r2SCAN predicts that YAg<sub>2</sub>NaCl<sub>6</sub> (space group R3, No. 146) (remark: without LO-TO splitting) has a top optical phonon of 265 cm⁻¹. PET-OMat-S (machine-learned potential) predicts that Sn4S3Te (space group C2/c) has a lowest optical phonon at the zone centre (negative if imaginary) of -70.35 cm⁻¹.